According to r2SCAN, the Ge_Y–V_O pair in cubic Y2O3 (charge +3, on the Y site with 6 O at 2.25 to 2.33 Å, atom: Y with 5 O at 2.12 to 2.43 Å, 2.5 Å from the defect) has a Bader charge of Y (ground state) of 2.17 e and a change in the Bader charge of Y (from the perfect crystal) of -0.04 e.